Calculated properties

DFT-PBEsol gives Zn at the Cu position (Zn<sub>Cu</sub>) in SrAuCuSi<sub>2</sub> (I-4m2, tetragonal) (1 in every 5 substituted) a substitution energy of -0.03 eV.
r2SCAN+rVV10 predicts that Ca at the K position (Ca<sub>K</sub>) in beta-KP<sub>2</sub>SbSe<sub>6</sub> (P2<sub>1</sub>, monoclinic) (1 in every 4 substituted) (remark: doubtful: it includes the strain energy of another functional's geometry) has a substitution energy of -0.50 eV.